compound	symmetry	system	functional	remark	result
GaAuTe2	C2/m, monoclinic	-	DFT-PBE	-	average Te-site bond length (5 nearest neighbors) 2.920 Å
CoB	Pnma	+2% uniaxial strain along [100], other dimensions held	DFT-PBEsol	doubtful	electronic density of states near the Fermi level (within about 0.2 eV) 0.222 states/eV per atom; E_strained − E_unstrained 4.148 meV/atom